Computed values

ScAuIn5 [P4/mmm], -1% uniaxial strain along [001]
functional: DFT (r2SCAN)
⟨ε_⊥⟩: 0.377 %

Se8 Sn4 Te2 Ti1 [No. 156]
functional: rev-vdW-DF2
heat of formation: -0.4 eV/atom

Cd3 Hg2 S1 Se4 [No. 160]
functional: DFT (r2SCAN)
heat of formation: -0.5 eV/atom

C5 Si2 Ta1 Ti2 [No. 156]
functional: AM05
average DOS within approximately ±0.2 eV of the Fermi level: 0.370 states/eV per atom

O6 Sr1 Ta2 [No. 162]
functional: GLLB-SC
calculated smallest direct gap: 7.197 eV
experiment: O6 Sr1 Ta2 (orthorhombic, Pnma): band gap = 4.4 eV

Ta7 W1 [No. 65], +2% uniaxial deformation along [100]
functional: DFT (r2SCAN)
longest W–neighbour distance in the first coordination sphere: 2.806 Å
⟨ε_⊥⟩: -0.754 %

Fe3CoPdIr [P3m1]
functional: hybrid DFT (HSE06)
average DOS within approximately ±0.2 eV of the Fermi level: 0.445 states/eV per atom
electron spin polarization in an energy window around E_F: -52.88 %
largest on-site spin moment: 3.389 μ_B

L21 TiPd₂Al
functional: DFT (r2SCAN)
atomic volume: 15 Å³ per atom

Al3 La1 Pd2 Rh1 Y2 [No. 38], fixed LaY₂RhPd₂Sn₃ cell
functional: DFT (r2SCAN)
reflectance at 589 nm: 49.95 %
index of refraction at 589 nm: 2.500
extinction coefficient k at 589 nm: 2.780
index of refraction at 193 nm: 1.150
extinction coefficient k at 193 nm: 1.639

Au8 Ti1 [No. 139]
functional: DFT (PBEsol)
atomic volume: 17 Å³ per atom

As2 C1 Sc4 [No. 139], fixed Sc₄CSb₂ cell
functional: PET-OMat-S (machine-learned potential)
G_H: 36.69 GPa
Young's modulus E in the Hill approximation: 85.35 GPa
c11: 128.8 GPa
c12: -0.32 GPa
c13: 12.61 GPa
c33: 78.48 GPa

Ca1 O3 Sb1 [No. 148]
functional: PBEsol+D3(BJ)
remark: doubtful: it includes the strain energy of another functional's geometry
heat of formation: -2.2 eV/atom

Bi1 In2 Sn1 Zr12 [No. 202]
functional: PET-MAD-S 1.6 (machine-learned potential)
heat of formation: -0.3 eV/atom

La1 O7 Si2 Y1 [No. 12], C2 chemical order, 67% hetero-pairs
functional: DFT (PBEsol)
CBM effective mass: 0.56 m_e

Ca5Au4Mg [P4/mmm], +2.4% uniaxial strain along [001], other dimensions held
functional: SevenNet-0 (machine-learned potential)
strain-induced change in total energy: 2.040 meV atom⁻¹
tension-positive uniaxial stress: 1.068 GPa

Al1 C2 In1 V4 [No. 187]
functional: DFT (PBEsol)
heat of formation: -0.5 eV/atom